According to PET-OMat-S (machine-learned potential), orthorhombic Mn₅Si (space group Cmmm) has a Voigt–Reuss–Hill shear modulus of 88.37 GPa, a VRH Young's modulus of 227.7 GPa, a Poisson's ratio (Hill) of 0.288, an isotropic aggregate VP of 6.244 km s⁻¹, a transverse acoustic velocity vT in polycrystalline form of 3.405 km s⁻¹ and an elastic Debye temperature θD of 508.5 K.

According to r2SCAN meta-GGA, monoclinic Li₂ThBr₂I₄ (space group C2/m) has a calculated direct gap Eg,dir of 3.533 eV.

At the PET-OMat-S+D3(BJ) (machine-learned potential) level, MgGa2SiSb4 (space group I-42m) shows a mean atomic volume of 29.3 A^3/atom.

At the r2SCAN meta-GGA level, cubic Mg₄PtAu₃Sb₄ (space group P4̄3m) (remark: doubtful) shows a DOS near EF (about ±0.4 eV) of 0.170 states/eV per atom.